When InAl3P2Sb2 in Cm is calculated with PET-MAD-S 1.6 (machine-learned potential), the transverse sound velocity vt of the polycrystalline aggregate is 2.752 km/s and the θD from elastic constants is 308.0 K.